{"formula": "SrPtSn2", "sg": "Cmcm", "xc": "DFT-r2SCAN", "colour CIELAB (L*)": 73, "colour CIELAB (a*)": -2, "colour CIELAB (b*)": -2, "colour CIELAB (C*)": 3}
{"formula": "V", "sg": "Pm-3n", "xc": "DFT-r2SCAN", "colour CIELAB (L*)": 82, "colour CIELAB (a*)": -1, "colour CIELAB (b*)": 6, "colour CIELAB (C*)": 6}